DFT results

1. Al2Se5 [I4/m], +0.5% biaxial strain in the (001) plane: r2SCAN+D3(BJ)-ATM ε(0) 21.9
2. Al<sub>2</sub>GeSe [I-42d, no. 122]: rSCAN directional harmonic mean hole mass ⟨1/m<sub>h</sub>*⟩⁻¹ 0.528 m_e